aqueous equilibrium [Ag(C2O4)(H2O)2]⁻ + C2O4²⁻ ⇌ [Ag(C2O4)2(H2O)]³⁻ + H2O, ligand, in any protonation state: oxalate; ωB97M-V/SMD//B3LYP-D4 with 12 explicit outer waters (remark: this method missed its lab check; the method's mean absolute error on like measurements is 2.5 log units); log10 of the association constant at 25 °C -1.7; standard reaction Gibbs energy at 25 °C 9.9 kJ mol⁻¹
rutile titanium(IV) oxide [No. 136], Pd-for-Ti substitution (Pd_Ti), net spin 0 μB at charge 0 and 1 μB at charge -1; HSE06 (remark: depends on the cell's size; the host also self-traps holes; such energies were too low in their lab check); vertical transition energy for radiative hole capture, initial charge state -1 0.86 eV; vertical valence-band-to-defect transition energy, initial charge 0 2.81 eV
NbSi2 [P6222], interstitial O next to a vacancy of Nb; RPBE + defect scattering theory (remark: not checked against measurements; another form has nearly the same energy); direction-averaged residual resistivity per atomic percent in the dilute limit 70.1 μΩ cm per at.%
amorphous InGaZnO4 with an amorphous Al2O3 overlayer, O atom (bonded to 1 Ga at 1.99 Å, 2 Zn at 2.03 to 2.04 Å and 1 Sn at 2.17 Å; bonded to the added Sn; 2.4 Å into the amorphous InGaZnO4 from the interface) at Sn on Ga's site with added H (charge +2; 2.0 Å into the amorphous InGaZnO4 from the interface) in a stack; PBEsol ΔSCF on HSE06 geometries (remark: atoms' shifts narrowly missed their lab check; one small model of the interface; includes a wider rearrangement of the stack); ΔEB(O 1s) referenced to the average line position inside the a-InGaZnO4 layer without the defect 0.53 eV; initial-state contribution to the O 1s core-level shift relative to the mean line position inside defect-free amorphous InGaZnO4 0.48 eV; core-hole relaxation contribution to the O 1s chemical shift vs. the defect-free a-InGaZnO4 interior average 0.05 eV
inward diffusion of N at the Sc-terminated ScSi(010) surface, axes c < a < b, 1.7 N atoms/nm², from its most stable site on the surface to that up to 2.15 Å deep; RPBE on rescaled rev-vdW-DF2 geometries (remark: not checked against measurements; run without spin, though it may be magnetic); overall activation barrier Ea (not ZPE-corrected) 1.69 eV
amorphous gallium zinc oxide with an atomic Ga:Zn ratio of 1:2, Ga atom (neighbours O at 1.83, 1.84 and 1.90 Å; H at 1.65 Å; nearest metal Ga at 3.04 Å; 1.65 Å from the defect) at an O vacancy holding one H (charge 0; as H on metal; the missing O was bonded to 1 Ga and 3 Zn; nearest metals Zn at 1.7 Å, Zn at 2.0 Å, Zn at 2.1 Å, Ga at 2.2 Å and Zn at 3.3 Å); r2SCAN (remark: not checked against measurements; a learned potential made the glass; this method's Ga and In couplings were 30 to 70% too small in two measured radicals; the isotropic part lacks core polarization; this form is never the stable one in HSE06); a_iso for ⁶⁹Ga 584 MHz; ⁶⁹Ga hyperfine tensor eigenvalue closest to zero 554 MHz; principal ⁶⁹Ga hyperfine coupling constant of intermediate magnitude 555 MHz; largest-magnitude principal value of the ⁶⁹Ga hyperfine tensor 644 MHz
cubic MgZn3Se4 [No. 215], Si in an interstitial position (Si_i), an ordered alloy; r2SCAN (remark: the guest may have taken a host atom's site); d_min(Si–Se), q = +4 2.30 Å
trigonal divanadium nitride [No. 162], Pd-for-N substitution (Pd_N), the lowest of the inequivalent sites, rich limits set by the pure elements or spontaneous vacancies, ignoring other compounds; RPBE on r2SCAN geometries (remark: not checked against measurements); Pd impurity formation energy in the V-rich limit, referenced to bulk Pd 3.62 eV; Pd impurity formation energy in the N-rich limit, referenced to bulk Pd 6.16 eV
silicon-doped GaAlAs2 (P-4m2) containing 6.8×10²⁰ cm⁻³ of substitutional Si_Ga (6.25% of that sublattice), ordered alloy, periodic array of neutral dopants, at the undoped r2SCAN lattice, no spin-orbit coupling; r2SCAN (remark: the same calculation in HSE06 missed its lab check); free-carrier optical mass for light polarised along c (rigid-band host, equal electron concentration) 0.387 mₑ; m_opt,⊥c (undoped host, RBA, matched electron concentration) 0.306 mₑ
a-Al2O3 with an areal fluorine density of 7.2×10¹⁴ cm⁻², ligand transfer F* + B(CH3)3 → CH3* + BF(CH3)2, which hands CH3 to a top Al atom (originally bonded to 2 O and 2 F), 1.11 nm² cell; r2SCAN+rVV10 (remark: not checked against measurements; one patch of a glass that a learned potential made; the surface is metastable, as it has a lower form); ΔE_ads before reaction (negative if bound) -0.48 eV; E_rxn, isolated reactants to isolated products 0.26 eV; energy of the adsorbed products relative to the separated reactants, before desorption -0.01 eV; reaction energy of the product desorption step 0.27 eV
elementary step Al(CH3)3* → Al(CH3)2* + CH3* over the Al termination of Al3Ta(110) covered by an additional 17.2 Al atoms per nm², 1.4 nm² cell; rev-vdW-DF2 (remark: this method missed its lab check on clean surfaces' barriers; the surface itself rearranges; the clean surface was searched harder than the layer; it binds differently on the clean surface; the clean surface's value is doubtful); transition-state destabilisation relative to the clean surface, both energies referenced to the gas (positive = less stable) 0.37 eV
the aqueous equilibrium [Ir(H2O)6]³⁺ + C5H7O2⁻ ⇌ [Ir(C5H7O2)(H2O)4]²⁺ + 2 H2O, ligand, in any protonation state: acetylacetonate; DLPNO-CCSD(T)/CBS//B3LYP-D4 plus ωB97M-V/SMD solvation with no outer waters (remark: the same calculation in ωB97M-V/SMD missed its lab check; the method's mean absolute error on like measurements is 9.5 log units); log10 of the association constant at 25 °C 30.9
amorphous indium gallium oxide with an atomic In:Ga ratio of 2:1, In atom (bonded to 6 O; 3.67 Å from the defect) at interstitial H (charge -1; as H on metal; nearest metals Ga at 1.5 Å, In at 2.5 Å, Ga at 2.6 Å, Ga at 3.1 Å and In at 3.4 Å); LAK on r2SCAN geometries (remark: such values missed their lab check, which had only other elements; a learned potential made the glass; usually not the lowest form at this charge; includes a lasting rearrangement of the glass); C_Q (e²qQ/h) of ¹¹⁵In 127 MHz
4H-carborundum, F–B complex (F_i–B_C), 4H polytype, charge +1, Cs symmetry, local vibrational mode: the highest of 2, mainly a stretch of F-B; r2SCAN (remark: may lie within the host's longitudinal optical band); harmonic vibrational frequency shift on substituting ¹⁰B for the defect's ¹¹B 22.9 1/cm
the aqueous cleavage of the Ge-N bond of GeF3-NHGe(OH)3 (a cluster model of the oxidised surface of a nitride of Ge) by HCl, 3 further explicit waters, etchant at 1 mol/L, its parts already together, associative path; ωB97M-V/SMD//B3LYP-D4 (remark: this method missed its lab check; the change with temperature is unreliable; rough, as its top isn't a saddle); ΔG‡(80 °C, largest rise from reactants or any earlier minimum) 52.8 kJ mol⁻¹; log10(k_Eyring/s⁻¹) per bond at 80 °C with 1 mol/L pre-associated etchant 5.1
the aqueous equilibrium [Sn(C2H3O2)(OH)3(H2O)2] + C2H4O2 ⇌ [Sn(C2H3O2)2(OH)2(H2O)2] + H2O, ligand, in any protonation state: acetate; DLPNO-CCSD(T)/CBS//B3LYP-D4 plus ωB97M-V/SMD solvation with no outer waters (remark: not checked against measurements, and ωB97M-V/SMD's mean absolute error on binding constants is 9.3 log units); log10 equilibrium constant (25 °C) 1.4
reaction Ti(CH3)Cp2* → Ti(CH3)(Cp)* + (Cp)* on N/Ti-terminated TiN(100); r2SCAN+rVV10//rev-vdW-DF2 (remark: this method puts whole depositions too far uphill); ΔE_rxn (species adsorbed separately) -0.16 eV
initially clean α-MoO3(010) surface after adsorption of 5.4 HBr molecules per nm², 1.29 nm² cell; r2SCAN+rVV10 (remark: a rebuilt layer, which a real surface needn't reach; the slab may be too thin); Q_Bader (mean) of added Br bound to 1 Mo -0.37 e; r(Br-Mo), average bond length for added Br atoms bonded to 1 Mo 2.422 Å
MgZnO2 (Pmc21) with Cl replacing 3.12% of the O atoms, i.e. 1.3×10²¹ Cl atoms per cm³, ordered alloy, periodic array of neutral dopants, site beside 2 Mg and 2 Zn, at the undoped r2SCAN lattice, site symmetry m, no spin-orbit coupling; r2SCAN (remark: the same calculation in HSE06 missed its lab check; another form is close in energy, and other methods may prefer it); EF − E_VBM 3.786 eV; upward shift of the absorption onset energy 1.141 eV; optical (conductivity) effective mass of electrons 0.511 mₑ; intraband plasma frequency 1.89 eV
amorphous indium gallium oxide with an atomic In:Ga ratio of 1:5, Ga atom (bonded to 4 O at 1.82 to 1.86 Å), defect-free, quenched sample 3; r2SCAN (remark: such values missed their lab check; a learned potential made the glass); ⁷¹Ga quadrupole coupling constant (C_Q) -14.8 MHz; quadrupole asymmetry parameter η 0.64
amorphous phase of Al3O3N, reaction Al-O + HBr → Al-Br + H-O of one molecule with one Al-O bond, at one 1.79 Å bond picked as typical, with the attacked Al bonded to 2 O and 2 N, and the leaving O to 3 Al at angles of 119° and 139° to the bond, before the molecule comes; r2SCAN+rVV10 (remark: a learned potential made the glass); net atomic charge on the attacked Al (Bader) 2.44 e; Bader effective charge of the departing O atom -1.68 e
a-InGaZnO4 obtained at a quenching rate of 3 K ps⁻¹, H on metal at an O vacancy holding one H (charge +1); HSE06 on r2SCAN geometries (remark: such values missed their lab check, which had only other elements; a learned potential made the glass; some sites include a lasting rearrangement of the glass); mean ²H abs(C_Q), 7 sites bonded to 1 In and 1 Zn 0.053 MHz
single Re atom on freestanding GaS monolayer with one S vacancy in the top S layer; RPBE on r2SCAN+rVV10 geometries (remark: the same calculation in r2SCAN+rVV10 missed its lab check; the top is a crossing of two electronic states; the highest hop lies on one face, not in the crossing); transition-state energy for penetration relative to the free atom 0.23 eV; saddle-point energy for permeation through the sheet, relative to an adatom on the pristine sheet -0.02 eV
rhombohedral dibismuth tritelluride [No. 166], Hf-for-Bi substitution (Hf_Bi); HSE06 (remark: a further charge may be stable; this method missed its lab check); most positive stable charge state 1 e; lowest stable charge state 0.00 e